Calculated properties

Ni3Cu (Imm2), (100) surface, 3.7 Å film; HSE06 (remark: doubtful); work function 4.22 eV
Ba₂Sr₂Zn (I4/mmm, #139), (101) facet, 12.1 Å thick layer; SOGGA (remark: doubtful: it includes the strain energy of another functional's geometry); surface energy 0.55 J/m2
SrMgZn, film with its surfaces parallel to the (001) planes, slab thickness of about 8 Å, indexed in the ordered cell, Sr atoms nearest the surface replaced with Ba; vdW-DF-cx; density of states within about 0.2 eV of the Fermi level 0.654 states/eV per atom
TaCo₂B₄ (Immm, #71), (001) facet, 6.2 Å thick layer; HSE06; density of states within about 0.2 eV of the Fermi level 0.465 states/eV per atom
CaSn2Te3 (P-3m1), (11-20) surface, 8.9 Å film; r²SCAN; ionization energy 4.63 eV
Sc₂GeS (R3̄m, #166), (101̄0) facet, 4.3 Å thick layer; r²SCAN; calculated band gap 0.00 eV
Sc₄SbTeS₂ (P2/m, #10); HSE06; volume 21.0 Å³/atom
MgLa₇ (Fm3̄m, #225); rMS-RPBEl; density of states within about 0.4 eV of the Fermi level 1.303 states/eV per atom